YAG (YAG), sulfur dopant on an oxygen site | DD-RSH-CAM | distance from the S atom to its nearest neighbour, Al (charge 0): 2.11 Å | displacement of the S atom from the lattice site (charge 0): 0.23 Å